Calculated properties

Within Stillinger-Weber (force field), Hg3Zn3SeS3Te2 in Cm is found to have an isotropic shear modulus μ (Hill approximation) of 25.70 GPa, a VRH Young's modulus of 68.54 GPa, a highest phonon frequency at q = 0 for the cell used in the calculation of 415.2 cm^-1, an excess enthalpy over a mechanical mixture of Cm Hg₃Zn₃Se₄Te₂ and Cm Hg₃Zn₃S₄Te₂ of 0.232 meV per atom, an isotropic Poisson ratio (VRH) of 0.334 and a longitudinal wave velocity of the polycrystalline aggregate of 3.942 km/s.
Within PET-MAD-S 1.6 (machine-learned potential), Cd₃MgSTe₃ in P3m1, trigonal is found to have an isotropic shear modulus μ (Hill approximation) of 13.37 GPa, a VRH Young's modulus of 36.21 GPa, an elastic tensor component C11 of 59.89 GPa, an elastic tensor component C12 of 32.88 GPa, an elastic tensor component C13 of 28.94 GPa and an elastic tensor component C33 of 70.89 GPa.
Within PET-OMAD-S (machine-learned potential), InPd₇Sb₂As₂ in C2/m, monoclinic is found to have an isotropic shear modulus μ (Hill approximation) of 32.08 GPa, a VRH Young's modulus of 87.92 GPa, an isotropic Poisson ratio (VRH) of 0.370, a longitudinal wave velocity of the polycrystalline aggregate of 4.126 km/s, an isotropic aggregate VS of 1.873 km/s and a Debye temperature from elastic wave velocities of 235.8 K.
Within PET-OMat-S (machine-learned potential), VGdO₃ in Pnma, orthorhombic (remark: not the ground state) is found to have an isotropic shear modulus μ (Hill approximation) of 64.11 GPa, a VRH Young's modulus of 171.9 GPa, an isotropic Poisson ratio (VRH) of 0.341, a longitudinal wave velocity of the polycrystalline aggregate of 6.098 km/s, an isotropic aggregate VS of 2.999 km/s and a Debye temperature from elastic wave velocities of 438.7 K.
Pd6Au4MgAl in Amm2 was studied in PET-OMat-S (machine-learned potential), where its isotropic shear modulus μ (Hill approximation) equals 31.96 GPa, its VRH Young's modulus equals 88.95 GPa, its highest phonon frequency at q = 0 for the cell used in the calculation equals 275.8 cm^-1, its excess enthalpy over a mechanical mixture of Cmmm Pd₃Au₂Al and Cmmm Pd₃Au₂Mg equals -4.881 meV per atom, its isotropic Poisson ratio (VRH) equals 0.392 and its longitudinal wave velocity of the polycrystalline aggregate equals 3.764 km/s.
Cu₃Ca₂ in P3̄m1, trigonal was studied in PET-MAD-S 1.6 (machine-learned potential), where its isotropic shear modulus μ (Hill approximation) equals 19.42 GPa, its VRH Young's modulus equals 49.88 GPa, its elastic tensor component C11 equals 94.64 GPa, its elastic tensor component C12 equals 42.41 GPa, its elastic tensor component C13 equals 11.06 GPa and its elastic tensor component C33 equals 54.19 GPa.
GaZnAuTi in P1̄, triclinic was studied in PET-OMAD-S (machine-learned potential), where its isotropic shear modulus μ (Hill approximation) equals 46.69 GPa, its VRH Young's modulus equals 124.3 GPa, its isotropic Poisson ratio (VRH) equals 0.332, its longitudinal wave velocity of the polycrystalline aggregate equals 4.249 km/s, its isotropic aggregate VS equals 2.133 km/s and its Debye temperature from elastic wave velocities equals 286.4 K.
Within PET-OMat-S (machine-learned potential), Rb₅Cl₄I in C2/m, monoclinic is found to have an isotropic shear modulus μ (Hill approximation) of 6.83 GPa, a VRH Young's modulus of 17.31 GPa, an isotropic Poisson ratio (VRH) of 0.268, a longitudinal wave velocity of the polycrystalline aggregate of 2.745 km/s, an isotropic aggregate VS of 1.546 km/s and a Debye temperature from elastic wave velocities of 149.2 K.